DFT results

Task: estimate the PBE0-D3(BJ) result for gaseous AlFI2.
Answer: permanent electric dipole moment 1.01 D, ε_HOMO -8.03 eV, calculated HOMO–LUMO energy gap 6.23 eV, vibrational zero-point energy 11.9 kJ mol⁻¹ and S⦵ at 298 K 349 J/(mol K)

Q: What does scalar-relativistic r2SCAN give for an isolated pair of neutral Ca and Br atoms (lowest electronic state found, positive if the Br end is positive)?
A: The electric dipole moment μ(r = 2 Å) is -2.12 D and the electric dipole moment μ(r = 2.2 Å) is -2.56 D.

Q: What does scalar-relativistic r2SCAN give for a pair of neutral Mn and Mo atoms in vacuum (lowest state found, positive when the dipole vector (− to +) points toward Mo)?
A: The electric dipole moment μ(r = 1.2 Å) is 0.61 D, the electric dipole moment μ(r = 1.3 Å) is 0.23 D, the electric dipole moment μ(r = 1.4 Å) is 0.33 D, the electric dipole moment μ(r = 1.5 Å) is 0.44 D, the electric dipole moment μ(r = 1.6 Å) is 0.51 D and the electric dipole moment μ(r = 1.8 Å) is 0.51 D.

Task: estimate the ωB97M-V without VV10//ωB97X-D3(BJ) result for gaseous GeH(CF3) (name: hydrido(trifluoromethyl)germanium).
Answer: total dipole moment 2.49 D

Task: estimate the scalar-relativistic r2SCAN result for a pair of neutral Ar and Ta atoms in vacuum (lowest state found, positive when the dipole vector (− to +) points toward Ta).
Answer: electric dipole moment μ(r = 1.3 Å) -0.02 D, electric dipole moment μ(r = 1.4 Å) -0.23 D, electric dipole moment μ(r = 1.5 Å) -0.58 D, electric dipole moment μ(r = 1.6 Å) -0.99 D, electric dipole moment μ(r = 1.8 Å) -1.72 D and electric dipole moment μ(r = 2 Å) -2.22 D

Task: estimate the ωB97X-D3(BJ) result for gaseous Si(CH3)2(OSiH3)(N(CH3)2).
Answer: permanent dipole moment 1.45 D

Task: estimate the ωB97M-V without VV10//ωB97X-D3(BJ) result for gaseous AlH(SiH3) (name: hydrido(silyl)aluminium).
Answer: total dipole moment 0.74 D

Q: What does scalar-relativistic r2SCAN give for a pair of neutral Ne and La atoms in vacuum (lowest state found, positive when the dipole vector (− to +) points toward La)?
A: The electric dipole moment μ(r = 0.2 Å) is -0.69 D, the electric dipole moment μ(r = 0.25 Å) is -1.98 D, the electric dipole moment μ(r = 0.3 Å) is -1.58 D, the electric dipole moment μ(r = 0.35 Å) is -1.44 D, the electric dipole moment μ(r = 0.4 Å) is -1.07 D and the electric dipole moment μ(r = 0.45 Å) is -0.65 D.